When interstitial S at the Frank partial of interstitial type in elemental silicon (space group Fd-3m) (Burgers vector 1/3⟨111⟩, line along ⟨110⟩, fault plane (111), core structure: 5/7 ring, with every atom fourfold, one defect per 15.4 Å of line) is calculated with HSE06 on r2SCAN geometries (remark: the same calculation in r2SCAN missed its lab check), the segregation energy to the dislocation for charge state 0, sign chosen so that positive means attraction is 2.22 eV.
When interstitial S at the 1/2⟨111⟩ screw dislocation in molybdenum (space group Im-3m) (1/2⟨111⟩ dislocation, line along ⟨111⟩, one defect every 8.1 Å along the dislocation) is calculated with PBEsol (remark: the same calculation in r2SCAN missed its lab check in other metals), the binding energy to the dislocation (positive = attractive) is 3.64 eV.
When interstitial H at the Ga core of the 30° Shockley partial in gallium(III) arsenide (space group F-43m) (Burgers vector 1/6⟨112⟩, line along ⟨110⟩, glide plane (111), core structure: glide set, with its core atoms paired along the line, one defect per 16.0 Å of line) is calculated with r²SCAN (remark: this method missed its lab check in Si; includes the potential of a charged line, which depends on the cell), the defect–dislocation interaction energy, attraction counted as positive, Fermi energy 0.18 eV above the valence band edge is 1.59 eV and the defect–dislocation interaction energy, attraction counted as positive, Fermi energy 0.88 eV above the valence band edge is 1.22 eV.
We ran dielectric-dependent r2SCAN hybrid on r2SCAN geometries on the C vacancy at the Si core of the Lomer edge dislocation in carborundum (space group F-43m) (Burgers vector 1/2⟨110⟩, line along ⟨110⟩, glide plane (001), core structure: 5/7 ring, one defect per 12.3 Å of line) (remark: the same calculation in r2SCAN missed its lab check in Si; the crystal between the cell's cores is strongly sheared) and found that its segregation energy to the dislocation for charge state +2, sign chosen so that positive means attraction is 1.66 eV.